At the r2SCAN+rVV10 level, a wurtzite-phase Al<sub>0.67</sub>Sc<sub>0.33</sub>N(0001) layer between two molybdenum (110) contacts held at the same potential (8 cation planes thick, ordered alloy with zigzag chains of the rarer cation, bcc Mo strained to fit the film, abrupt single-domain model, planes counted from the interface that the polarization points away from) (remark: not checked against measurements) shows a mean Bader charge per cation in cation plane 7 of 2.22 e and a mean Bader charge per cation in cation plane 8 of 2.03 e.
At the r2SCAN+rVV10 level, a free-standing cubic (P-43m) ZrO<sub>2</sub>(111) slab with 5 cation layers (at +3% biaxial strain, bare, held to its symmetry) (remark: not checked against measurements; keeps its phase only while its symmetry is held) shows a surface stress component parallel to the 7.43 Å lattice vector (positive = tensile) of 4.80 N/m, a tension-positive surface stress at right angles to the cell's 7.43 Å side of 4.80 N/m and an absolute off-diagonal component of the surface stress tensor, with one axis along the 7.43 Å cell edge of 0.00 N/m.
According to rev-vdW-DF2, conversion of the ring species cyclo[CCCH<sub>2</sub>CH<sub>2</sub>CHCHCHCH<sub>2</sub>]* to cyclo[CCCH<sub>2</sub>CHCHCHCHCH<sub>2</sub>]* with release of H* onto Al/Ir-terminated IrAl(110) (remark: this method missed its lab check) has a transition-state energy relative to the adsorbed reactant of 0.82 eV.
At the r2SCAN+rVV10 level, magnesium-doped ZrO<sub>2</sub>, monoclinic P21/c polymorph, 9.38% cation-site substitution, 4.69% of O sites vacant as compensation (stress-free, one quasi-random Zr29Mg3O61 cell) (remark: not checked against measurements; a more distorted form of the stress-free polar phase is lower) shows an energy referenced to the polar Pca21 structure of -27.1 meV per formula unit.
At the DD-PBE0 + transition-state theory with r2SCAN prefactors level, vacant O site in amorphous In–Ga–Zn oxide (In:Ga:Zn = 2:1:3) (mean over sites) (remark: a learned potential made the glass; not checked against measurements; in r2SCAN it would probably ionise first at most sites; a larger cell would probably lower r2SCAN's barrier at most sites) shows a log10(rate/s⁻¹) at T = 100 °C, vacancy migration by the lowest-barrier single hop, charge 0 of -8.2, a log10(rate/s⁻¹) at T = 250 °C, vacancy migration by the lowest-barrier single hop, charge 0 of -2.0 and a log10(rate/s⁻¹) at T = 400 °C, vacancy migration by the lowest-barrier single hop, charge 0 of 1.5.
At the ωB97X-D3(BJ) level, gaseous PH(OH)⁺ (singlet, cation of: hydrido(hydroxo)phosphorus) shows a distance between the central P atom and a coordinating H atom of 1.424 Å, a P–O distance of 1.551 Å and a bond angle ∠(H–P–O) of 95 deg.
At the HSE06 level, C on O's site next to Si on Hf's site in HfZrO4 (Pc) (an ordered alloy, in its lowest form at each charge) (remark: the supercell may bias an open shell's anisotropy; not checked against measurements) shows a min eig(P<sub>ij</sub>), elastic dipole tensor, q = +1, E<sub>F</sub> − E<sub>VBM</sub> = 0 (positive for expansion) of -0.5 eV, a median eigenvalue of P<sub>ij</sub> for q = +1 and E<sub>F</sub> = E<sub>v</sub> (positive = lattice expansion) of 3.2 eV and a P<sub>1</sub> in the +1 charge state for E<sub>F</sub> = E<sub>v</sub> (elastic dipole principal values ordered P<sub>1</sub> ≥ P<sub>2</sub> ≥ P<sub>3</sub>, positive for dilatation of the crystal) of 13.2 eV.
At the ωB97X-D3(BJ) level, a reaction intermediate of RhCl(CO)<sub>2</sub> + SiH(CH<sub>3</sub>)<sub>3</sub> → RhH(CO)<sub>2</sub> + SiCl(CH<sub>3</sub>)<sub>3</sub> (ligand exchange, gas phase) (singlet, whose only reacting bonds are the old Rh-Cl and the new Rh-H) shows a r_Si–Cl (bond formed during the reaction) of 4.29 Å and a Si-Cl MBO (bond formed on reaction) of 0.02.
According to rev-vdW-DF2, the fragmentation of adsorbed Al(CH<sub>3</sub>O)(CH<sub>3</sub>) into Al(CH<sub>3</sub>O) and CH<sub>3</sub> adspecies on Al-terminated Al<sub>3</sub>Ta(110) (remark: this method puts whole depositions too far uphill) has a reaction energy at infinite separation of the adsorbed species of 0.90 eV.
According to RPBE//rev-vdW-DF2, O-precovered Rh(111) (4.0 O per nm²) with adsorbed Rh(CO)<sub>4</sub> (1.01 nm² cell) (remark: the same calculation in rev-vdW-DF2 missed its lab check on clean surfaces; a ligand is bound by another atom than usual; the layer rearranges into a higher form than its reference, and a lower one may exist; the search may have missed a lower arrangement of the layer) has a formation energy relative to Rh(s), CH<sub>4</sub>(g), H<sub>2</sub>O(g) and H<sub>2</sub>(g) of 6.95 eV and a shift in adsorption energy vs. the clean surface (positive if weaker) of 0.72 eV.
At the HSE06 on r2SCAN geometries level, an O atom (bonded to 3 Ga; 3.49 Å from the defect) at interstitial H (charge -1; as a hydroxyl; nearest metals Ga at 2.2 Å, Ga at 2.7 Å, Ga at 3.0 Å, Ga at 3.2 Å and Ga at 3.3 Å) in amorphous Ga<sub>2</sub>O<sub>3</sub> (remark: such values missed their lab check; a learned potential made the glass; metals trap two of the electrons, and in HSE06 such forms are almost never as stable as charge +1; includes a lasting rearrangement of the glass) shows a nuclear quadrupole coupling constant C_Q of ¹⁷O of 6.96 MHz.
According to transition-state theory on RPBE//r2SCAN+rVV10, the reaction SiH2* → Si* + H2(g) (elimination from an adsorbed fragment; the group's H leaves with one of its own H atoms) bridging neighbouring atoms of two dimers in one row (Ge and Ge) on Ge monolayer on Si(001)-(2×1), bare except at the reaction site (2.36 nm² cell) (remark: not checked against measurements; the reference surface relaxed to a lower form) has a log10 of the rate coefficient for crossing the barrier, in s⁻¹, at 400 °C of 0.5, a log10 of the rate coefficient for crossing the barrier, in s⁻¹, at 600 °C of 3.5, a log10 of the rate coefficient for crossing the barrier, in s⁻¹, at 800 °C of 5.5 and a log10 of the rate coefficient for crossing the barrier, in s⁻¹, at 1000 °C of 6.8.